Computed values

When the (11-20) surface of Au3AgIn (P3m1) (9.2 Å film) is calculated with DFT (PBE), the surface formation energy is 0.62 J m⁻². When monoclinic Co4HfZrSi4(010) surface (C2/m) (7.4 Å thick film) is calculated with MACE-MPA-0 (machine-learned potential), the surface formation energy is 2.37 J m⁻². When monoclinic palladium diphosphide(100) surface (C2/c) (11.8 Å thick film) is calculated with DFT (PBEsol) (remark: doubtful: it includes the strain energy of another functional's geometry), the surface formation energy is 1.06 J m⁻². When the (111) surface of Sr2CoH6 (Fm-3m) (17.2 Å film) is calculated with DFT (PBEsol) (remark: doubtful: it includes the strain energy of another functional's geometry), the surface formation energy is 0.59 J m⁻². We ran PBE+D3 on the (110) surface of thortveitite-type Cd2As2O7 (C2/m) (5.5 Å film) (remark: doubtful: it includes the strain energy of another functional's geometry) and found that its surface formation energy is 0.64 J m⁻². We ran PET-OMAD-S (machine-learned potential) on L12 Cu3Au(111) surface (4.3 Å thick film) and found that its surface formation energy is 1.38 J m⁻². We ran DFT (PBEsol) on tetragonal ZrGeSb(100) surface (P4/nmm) (9.5 Å thick film) and found that its surface formation energy is 1.52 J m⁻². We ran vdW-DF-C09 on trigonal HfNb2CN2(10-10) surface (P-3m1) (8.2 Å thick film) (remark: doubtful: it includes the strain energy of another functional's geometry) and found that its surface formation energy is 2.99 J m⁻².